Computed values

Q: What does r2SCAN+rVV10 give for the band of the Hf-O stretch of OH bonded to Hf (one mode per cell) at the reacting site before the step O-HfCl2(OH)* + H2O → O-HfCl(OH)2* + HCl (earlier: HfCl4 binds at O-H and loses Cl as HCl, then H2O replaces the grafted group's Cl with OH, releasing HCl) on α-cristobalite SiO<sub>2</sub>(101) with a single-silanol density of 4.9 nm⁻² (1.6 nm² cell) (remark: such values missed their lab check in r2SCAN+rVV10; less sure, as it couples to atoms that were held)?
A: The harmonic wavenumber is 582 cm-1 and the harmonic wavenumber with D in place of H is 556 cm-1.